Calculated properties

1. H₂ adsorbed on Mo(321) already carrying 6.3 I adatoms per square nanometre, slab cell with a surface area of 1.11 nm²: rev-vdW-DF2 (remark: a rough estimate, and no saddle) energy to press the molecule through the layer, relative to the gas 0.38 eV
2. Si₃H₈ adsorbed on a Ni/Si-terminated NiSi(111) slab already carrying 1.9 Me-amd per nm², 1.54 nm² cell, Me-amd: N,N'-dimethylacetamidinate: RPBE//rev-vdW-DF2 (remark: the search may have missed a lower arrangement of the layer; a rough estimate, and no saddle) energy to press the molecule through the layer, relative to the gas -0.04 eV
3. Al(CH3)3 adsorbed on Rh(211) precovered with 7.5 CH3 per nm², 1.07 nm² cell: RPBE//rev-vdW-DF2 (remark: a rough estimate, and no saddle) energy to press the molecule through the layer, relative to the gas 2.14 eV
4. Nb(CH3)3Cl2 adsorbed on Si-terminated NbSi2(10-12) precovered with 3.3 N(CH3)2 per nm², 1.53 nm² cell: RPBE//rev-vdW-DF2 (remark: the search may have missed a lower arrangement of the layer; a rough estimate, and no saddle; the path's top lies elsewhere) energy to press the molecule through the layer, relative to the gas 3.27 eV